DFT results

We ran r2SCAN on HfTaNbC3 (space group P3m1) (biaxially strained by +2.4% in the (11-20) plane) and found that its volume is 12.0 Å3/atom.